DFT results

Within r²SCAN+rVV10, the reaction Si-N + HCl → Si-Cl + H-N of one molecule with one Si-N bond in amorphous hydrogenated silicon carbonitride (a-SiCN:H) containing 39 at.% hydrogen (Si<sub>36</sub>N<sub>22</sub>C<sub>28</sub>H<sub>54</sub> model) (at one 1.77 Å bond picked for a low transition state, with the attacked Si bonded to 1 H, 1 N and 2 C, and the leaving N to 1 H and 2 Si at angles of 114° and 121° to the bond, with the molecule beside it, before it reacts) (remark: the glass is a bond-switching model) is found to have a Bader charge of the attacked Si of 2.84 e, a Bader charge of the leaving N of -1.94 e, a Bader charge of the molecule's Cl of -0.38 e and a Bader charge of the transferred H of 0.32 e.
Within r2SCAN, polar orthorhombic (Pca21) HfO2 with La on 6.25% of the cation sites and Ta on 6.25% of the cation sites (stress-free, one quasi-random Hf28La2Ta2O64 cell, single domain, axis 1 the long one and 3 along the polarization as counted from fluorite) (remark: not checked against measurements) is found to have a piezoelectric constant d33 of -2.0 pm/V, a piezoelectric constant d31 of -5.2 pm/V, a piezoelectric constant d32 of -1.3 pm/V, a piezoelectric constant d15 of -3.9 pm/V, a piezoelectric constant d24 of 7.2 pm/V and a piezoelectric constant d33,f of a clamped film (along c) of -3.88 pm/V.
An O atom (bonded to 1 In and 2 Ga; 3.10 Å from the defect) at an O vacancy holding two H (charge 0; as two H on metals; the missing O was bonded to 3 In and 1 Ga; nearest metals Ga at 1.8 Å, In at 2.3 Å, In at 2.7 Å, In at 2.7 Å and In at 3.4 Å) in amorphous mixed oxide of indium, gallium and zinc in the atomic proportions 3:1:1 was studied in r2SCAN (remark: such values missed their lab check; a learned potential made the glass), where its quadrupole coupling C_Q of ¹⁷O equals 4.92 MHz and its field-gradient asymmetry η equals 0.66.
The reaction [C2H3O2]* + Mo(CO)6 → [C2H3O2]Mo(CO)5* + CO at a full inhibitor layer of acetic acid (bound by AcOH + OH* → C2H3O2* + H2O; 3.4 per nm²), less one molecule per cell, on OH-terminated amorphous SiO<sub>2</sub> (4.1 OH nm⁻²) (1.45 nm² cell) was studied in HSE06-D3(BJ)//r²SCAN+rVV10 (remark: not checked against measurements; one patch of a glass that a learned potential made; the slab has a lower form), where its transition-state energy (relative to the separated reactants) equals 0.83 eV, its activation barrier (from the adsorbed state) equals 1.49 eV, its reaction energy (from the separated reactants to the adsorbed products) equals 0.21 eV and its reaction energy (from the separated reactants to the separated products) equals 0.43 eV.
Within RPBE ΔSCF on r²SCAN+rVV10 geometries, a surface Rh atom (bonded to 9 Rh, and to 2 C of the adsorbate; 0.2 Å above the adsorbate-free surface's top heavy atom; one of 2 alike) beside the adsorbed product of the step RuCp2 → Ru(C5H5)* + C5H5* on pristine Rh(111) (coverage 1.01 per nm²) (remark: its lab check passed, but had no case like this; the product may have lower forms) is found to have a core-level Rh 3d5/2 binding energy (from the Fermi level, calibrated to one measured line) of 307.19 eV and a core-level Rh 3d5/2 binding-energy shift (relative to the substrate's own line) of -0.03 eV.
Within r2SCAN, the O<sub>i</sub>-Cl<sub>O</sub> complex in monoclinic zirconium oxide (in its lowest form at each charge) (remark: the supercell may bias an open shell's anisotropy; not checked against measurements) is found to have a slope of the formation energy with tensile biaxial strain in the (001) plane (charge -2, Fermi level at the valence band top) of -155 meV/% and a slope of the formation energy with tensile strain under uniaxial stress along [100] (charge -2, Fermi level at the valence band top) of -78 meV/%.
Within DD-RSH-CAM, the point defect H<sub>i</sub> in ordered Sc<sub>0.125</sub>Al<sub>0.875</sub>N (space group Cm, No. 8) (an ordered alloy) (remark: a lower state may be missing; this method missed its lab check) is found to have a transition level above valence band (+1/-1) of 3.89 eV and a transition level below conduction band (+1/-1) of 2.12 eV.
Within r²SCAN+rVV10, acetylacetone (enol) adsorbed on a free monolayer of h-BN (coverage 0.74 per nm², intact) is found to have a shortest nonbonded distance from adsorbate O to surface B of 3.04 Å.
Within rev-vdW-DF2, cyclo[C(CH<sub>2</sub>CH<sub>3</sub>)CH<sub>2</sub>CH<sub>2</sub>CH<sub>2</sub>CH]* → cyclo[C(CH<sub>2</sub>CH<sub>3</sub>)CH<sub>2</sub>CH<sub>2</sub>CHCH]* + H* on Al/Co-terminated CoAl(110) (remark: this method missed its lab check) is found to have an activation barrier from the adsorbed reactant of 0.22 eV and an energy of the transition state relative to the gas-phase reactant of -0.90 eV.
Within ωB97M-V//ωB97X-D3(BJ), gaseous AsMe3 (name: trimethylarsine) is found to have a change in the cation's energy on relaxing from the neutral's geometry of -0.64 eV.
Within LAK ΔSCF on r²SCAN geometries, an O atom (neighbours Ga at 1.81 Å (which has 4 O), Zn at 1.90 Å (4 O), Zn at 1.92 Å (4 O)) in a-InGaZnO<sub>4</sub> (low density, 4.75 g/cc) (defect-free, quenched sample 5) (remark: not checked against measurements; a learned potential made the glass) is found to have a core-level O 1s binding-energy shift (relative to its element's mean in the defect-free film) of 0.25 eV.
Within r²SCAN + Landauer transport, the H-doped Σ7 (321)[-111] symmetric tilt grain boundary of fcc Cu (interstitial, 4.18 solute atoms per nm²) (remark: this method missed its lab check on pure metals' clean boundaries; may not be converged) is found to have a specific resistance added to the clean boundary's of 0.105 fΩ m², a specific resistance of 0.262 fΩ m², a mean electron reflection probability of 23.1 % and a Landauer conductance per area of 0.8813 ×10¹⁵ S/m².
Within r²SCAN+rVV10, an In atom (in C2H6In; bonded to 2 C, and to As of the surface) of reacted InMe3 (split into C2H6In (on As) and CH3 (on Ga)) on bare GaAs(110) (coverage 0.74 per nm²) (remark: other products may be lower) is found to have a bond length In-C of 2.16 Å, a bond length In-As (to the surface) of 2.64 Å and a height above the adsorbate-free surface's top heavy atom of 1.3 Å.
An O atom (bonded to 2 In and 2 Zn at 1.94 to 2.21 Å) in amorphous mixed oxide of indium, gallium and zinc in the atomic proportions 1:3:6 (defect-free, quenched sample 1) was studied in LAK on r²SCAN geometries (remark: such values missed their lab check; a learned potential made the glass; the sign means little, as η is near 1), where its quadrupole coupling C_Q of ¹⁷O equals -1.50 MHz.
Within HSE06, LiMgPdSn (space group F-43m, No. 216) (r2SCAN structure) is found to have a ballistic conductance per area (across the (001) plane) of 0.610 ×10¹⁵ S/m², a ballistic conductance per area (across the (110) plane) of 0.613 ×10¹⁵ S/m² and a ballistic conductance per area (across the (111) plane) of 0.641 ×10¹⁵ S/m².
Within r2SCAN, interstitial C at the (011) twin boundary in C54 TiSi2 (0.88 solute atoms per nm², with a the shortest axis and c the longest) is found to have a shortest C-Si distance of 1.92 Å, a Bader charge of the C solute of -2.68 e and an expansion normal to the boundary, relative to the clean one of 0.03 Å.
Within ωB97M-V/SMD//B3LYP-D4, the intermediate in the aqueous cleavage of the Hf-O bond of Hf(OH)3-OY(OH)2(H2O) (a cluster model of doped or mixed HfO2) by HCl (3 further explicit waters, etchant at 1 mol/L, its parts already together, a path on which the metal first binds the new group; at this point: with the bond whole and a new group other than water on the metal) is found to have a Hf-O Wiberg bond order (bond to the leaving group) of 0.48, an intrinsic atomic orbital charge on the central Hf of 1.62 e, an intrinsic atomic orbital charge on the leaving O of -0.82 e and a Hf-Cl Wiberg bond order (new bond) of 0.49.
Within B2GP-PLYP-D3(BJ)//ωB97X-D3(BJ), the gas-phase DI channel e⁻ + Ta(O)H → 2e⁻ + TaH⁺ + O (remark: not checked against measurements; a ground state's spin is unsure) is found to have a thermochemical threshold energy at 0 K of 15.40 eV.
Within r²SCAN-D4//ωB97X-D3(BJ), the gas-phase dissociative electron attachment e⁻ + HfCl2(NMe2) → HfCl(NMe2)⁻ + Cl (remark: not checked against measurements) is found to have a thermochemical threshold energy at 0 K of 4.89 eV.
CH<sub>2</sub>NHC* on Si-terminated CoSi<sub>2</sub>(111) was studied in rev-vdW-DF2, where its net Bader charge on the adsorbate equals -1.21 e, its work function change on adsorption (one adsorbate per 1.12 nm²) equals -0.85 eV and its highest harmonic wavenumber of the adsorbate equals 3382 cm-1.
The cell's unreacted Si-H bonds (8, held in place) around the step Si-H* + SiMe3(NMe2) → Si-SiMe3* + HNMe2 on 4H-SiC(0001) with 1 ML of H atop the surface Si atoms (1.0 nm² cell) was studied in PBEsol Born charges (remark: not checked against measurements; rough, from few k-points), where its summed infrared intensity of their stretches (before the step, field normal to the surface) equals 119 km/mol.
Within optB88-vdW//rev-vdW-DF2, the reaction Ru(Cp)* + O* → Ru(cyclo[CCHCHCHCH])* + OH* on Ru(10-15) (remark: the same calculation in rev-vdW-DF2 missed its lab check; the barrier may be far too high, as the path may not begin at the reactant's lowest pose) is found to have an activation barrier from the separately adsorbed reactants of 1.59 eV.
Within r2SCAN, Cu on Al's site in Al3Ti (space group I4/mmm) (the 4d Al site, D022 structure) (remark: not checked against measurements) is found to have a formation energy relative to that of Cu's most stable site (extreme Al-rich limit, where a native defect costs no energy) of 1.07 eV, a formation energy relative to that of Cu's most stable site (extreme Ti-rich limit, where a native defect costs no energy) of 0.00 eV and a formation energy relative to that of Cu's most stable site (chemical potentials midway between their two extremes) of 0.00 eV.
Within r²SCAN+rVV10, O<sub>3</sub>/Pt(111), clean surface (coverage 0.94 per nm², intact) (remark: at best metastable, as a reacted form is lower in r2SCAN+rVV10) is found to have a net Bader charge on the adsorbate of -0.69 e and a work function change on adsorption of 0.31 eV.